Calculated properties

DFT-PBEsol predicts that the (101) face of ordered FeGa<sub>0.2</sub>Al<sub>0.8</sub> [P4/mmm, no. 123] (8.4 Å thick film) has a surface energy of 2.39 J/m².
DFT-PBEsol predicts that the (100) face of Co<sub>2</sub>CaAs<sub>2</sub> [P4/nmm, no. 129] (4.0 Å thick film) has a surface energy of 0.99 J/m².
r2SCAN+rVV10 predicts that the (11-20) surface of Mo3RuCo2Si3 [P3m1] (3.9 Å film) (remark: doubtful: it includes the strain energy of another functional's geometry) has a surface energy of 2.42 J/m².
PET-OMAD-S (machine-learned potential) predicts that the (10-10) surface of Ca2Pd6Ge3 [P-62m] (18.9 Å film) has a surface energy of 1.03 J/m².
HISS gives the (10-11) face of RhNb<sub>4</sub> [R-3m, no. 166] (11.4 Å thick film) (remark: doubtful: it includes the strain energy of another functional's geometry) a surface energy of 2.95 J/m².
MACE-MPA-0 (machine-learned potential) gives the (11-20) surface of Pb2STe [R3m] (6.4 Å film) a surface energy of 0.23 J/m².
r2SCAN+SOC gives the (100) surface of Ta2VRu5 [Pbam] (10.7 Å film) (remark: doubtful: it includes the strain energy of another functional's geometry) a surface energy of 3.13 J/m².
PET-OMat-S (machine-learned potential) predicts that the (10-10) face of Zn<sub>2</sub>Ni<sub>3</sub>Hf [P-3m1, no. 164] (10.8 Å thick film) has a surface energy of 1.78 J/m².
HISS gives the (110) surface of CaSc2Pt3 [P4/mmm] (9.2 Å film) (remark: doubtful: it includes the strain energy of another functional's geometry) a surface energy of 1.07 J/m².
AM05 gives the (100) face of PbFCl-type BaFI (13.8 Å thick film) a surface energy of 0.34 J/m².
HISS gives the (110) surface of Hf2PdCu [P4/mmm] (6.9 Å film) (remark: doubtful: it includes the strain energy of another functional's geometry) a surface energy of 1.83 J/m².
r2SCAN+rVV10 predicts that the (11-20) face of ZnNiPdBa [R3m, no. 160] (6.5 Å thick film) has a surface energy of 1.11 J/m².
PET-OMat-S (machine-learned potential) gives the (100) face of Ni<sub>4</sub>Rh [I4/m, no. 87] (8.4 Å thick film) a surface energy of 2.43 J/m².
DFT-r2SCAN gives the (110) face of Heusler SnPd<sub>2</sub>Sc [Fm-3m, no. 225] (11.5 Å thick film) a surface energy of 1.20 J/m².
DFT-HSE06 gives the (101) face of YMg<sub>5</sub> [P4/mmm, no. 123] (13.3 Å thick film) (remark: doubtful: it includes the strain energy of another functional's geometry) a surface energy of 0.90 J/m².
DFT (LDA) predicts that the (100) face of AlIn<sub>2</sub>Zr [I4/mmm, no. 139] (8.2 Å thick film) (remark: doubtful: it includes the strain energy of another functional's geometry) has a surface energy of 1.61 J/m².
r2SCAN+SOC gives the (100) face of Ta<sub>2</sub>Zr<sub>3</sub>C<sub>5</sub> [C2/m, no. 12] (18.7 Å thick film) (remark: doubtful: it includes the strain energy of another functional's geometry) a surface energy of 4.23 J/m².
DFT-HSE06 predicts that the (001) surface of NaPoSe2 [I41/amd] (11.9 Å film) (remark: doubtful: it includes the strain energy of another functional's geometry) has a surface energy of 0.25 J/m².
r2SCAN+SOC gives the (010) face of Cd<sub>2</sub>MgTe<sub>3</sub> [Cc, no. 9] (13.7 Å thick film) (remark: doubtful: it includes the strain energy of another functional's geometry) a surface energy of 0.32 J/m².
DFT-r2SCAN predicts that the (11-20) surface of ZrPtGe [P63mc] (8.6 Å film) has a surface energy of 1.95 J/m².
DFT-PBEsol gives the (10-10) surface of CaMgSc2Zn4 [R-3m] (4.1 Å film) a surface energy of 1.20 J/m².
DFT (LDA) gives the (110) face of Ni<sub>5</sub>Sc<sub>4</sub>Ca [P4/mmm, no. 123] (4.5 Å thick film) (remark: doubtful: it includes the strain energy of another functional's geometry) a surface energy of 1.31 J/m².
DFT-HSE06 gives the (110) face of Cr<sub>4</sub>Mo [I4/m, no. 87] (9.1 Å thick film) (remark: doubtful: it includes the strain energy of another functional's geometry) a surface energy of 3.77 J/m².
DFT (LDA) predicts that the (11-20) face of ordered Ca<sub>2</sub>NCl<sub>0.5</sub>I<sub>0.5</sub> [R-3m, no. 166] (7.4 Å thick film) (remark: doubtful: it includes the strain energy of another functional's geometry) has a surface energy of 0.98 J/m².